Simulation summary

Compound	Symmetry	Method	Result
calcium lutetium oxide (Ca3Lu4O9)	R32, no. 155	DFT-r2SCAN	magnetization M 0.00 μB/atom
AgCl (100) with a PbS (100) overlayer	-	r2SCAN+rVV10	interfacial work of separation 0.557 J/m2; shortest distance across the interface 2.72 Å; interface dipole Δ -0.854 eV
Ca-Zn-Al compound CaZn2Al4	Cmmm, no. 65	DFT-r2SCAN	G-modulus 30 GPa; modulus of elasticity 80 GPa
Ni3Si on top of Si (001)	-	DFT-r2SCAN	γ_int 0.800 J/m2